Computed values

At the r²SCAN+rVV10 level, Na3Mn2UTe6 in C2/m shows a Mn magnetic moment of 4.44 μB and a U magnetic moment of 1.92 μB.

At the r²SCAN+U level, Sr3Fe2SnO9 in P-3m1 shows a Fe magnetic moment of 3.51 μB.